Simulation summary

Compound; Space group; Theory; Calculated band-gap energy [eV]
Ti2FeIr2PdZn2; P-4m2, No. 115; DFT-PBEsol; 0.00